DFT results

Compound, Space group, Method, Average distance from Zr to the nearest atom [angstrom]
Hf3Zr3C, P1, r2SCAN, 2.287